Calculated properties

At the PBEsol on HSE06 geometries level, a substitutional cobalt atom in diamond cubic Si [Fd-3m, No. 227] (charge -2, spin 3/2, about Td symmetry, nucleus: Si with 1 Co at 2.31 Å and 3 Si at 2.34 to 2.35 Å, 2.31 Å from the atom with the most spin, mean of 4 alike) (remark: sensitive to the k-mesh; rough, as it's sensitive to the k-mesh; the isotropic part lacks core polarization) shows an A_iso(²⁹Si) of -5.71 MHz and a ²⁹Si anisotropic HFCC A_aniso (A∥ = A_iso + 2A_aniso) of -3.67 MHz.
At the r2SCAN on HSE06 geometries level, the oxygen-oxygen pair (O_C–O_C) in 4H-SiC (4H polytype, charge +1, spin 1/2, on the hexagonal site of C and the hexagonal site of C, about C1 symmetry, nucleus: Si with 3 C at 1.86 to 1.93 Å and 1 Si at 2.36 Å, 3.25 Å from the atom with the most spin) (remark: this charge is never the stable one; the isotropic part lacks core polarization) shows an A_iso(²⁹Si) of 34.8 MHz and a ²⁹Si anisotropic HFCC A_aniso (A∥ = A_iso + 2A_aniso) of 3.29 MHz.
At the HSE06 level, Ge on Si's site next to interstitial F in alpha-quartz SiO2 [P3221] (charge 0, spin 1/2, about C1 symmetry, nucleus: Si with 4 O at 1.61 to 1.62 Å, 4.29 Å from the atom with the most spin) (remark: HSE06, which gave the structure, may spread the hole too far; the isotropic part lacks core polarization) shows an A_iso(²⁹Si) of 0.91 MHz and a ²⁹Si anisotropic HFCC A_aniso (A∥ = A_iso + 2A_aniso) of -0.13 MHz.
According to r2SCAN on HSE06 geometries, P on N's site in β-Si3N4 [P63/m] (charge +1, spin 1/2, on the N site with 3 Si at a mean 1.73 Å, about C3h symmetry, nucleus: Si with 4 N at 1.72 to 1.73 Å, 4.38 Å from the atom with the most spin, mean of 6 alike) (remark: this charge is never the stable one; the isotropic part lacks core polarization) has an A_iso(²⁹Si) of -0.70 MHz and a ²⁹Si anisotropic HFCC A_aniso (A∥ = A_iso + 2A_aniso) of -0.24 MHz.
At the DD-PBE0 on HSE06 geometries level, B on Ge's site next to a vacancy of Si in zinc-blende SiGe [F-43m] (an ordered alloy, charge 0, spin 1/2, about Cs symmetry, nucleus: Si with 4 Ge at 2.39 to 2.43 Å, 5.95 Å from the atom with the most spin, mean of 2 alike) (remark: the isotropic part lacks core polarization) shows an A_iso(²⁹Si) of -17.7 MHz and a ²⁹Si anisotropic HFCC A_aniso (A∥ = A_iso + 2A_aniso) of -4.15 MHz.
According to PBEsol on HSE06 geometries, the oxygen-vacancy pair (O_N–V_Si) in sinoite (Si2N2O) (charge 0, spin 1/2, about C1 symmetry, nucleus: Si with 2 O at 1.66 to 1.78 Å and 3 N at 1.81 to 1.94 Å, part of the defect, 1.93 Å from the atom with the most spin) (remark: the isotropic part lacks core polarization) has an A_iso(²⁹Si) of 8.23 MHz and a ²⁹Si anisotropic HFCC A_aniso (A∥ = A_iso + 2A_aniso) of -0.99 MHz.
At the r2SCAN on HSE06 geometries level, the silicon-vacancy pair (Si_Al–V_Al) in α-Al2O3 [R-3c, No. 167] (charge -1, spin 1/2, about C1 symmetry, nucleus: Si with 6 O at 1.75 to 1.88 Å, part of the defect, 5.48 Å from the atom with the most spin) (remark: the isotropic part lacks core polarization) shows an A_iso(²⁹Si) of 0.31 MHz and a ²⁹Si anisotropic HFCC A_aniso (A∥ = A_iso + 2A_aniso) of -0.09 MHz.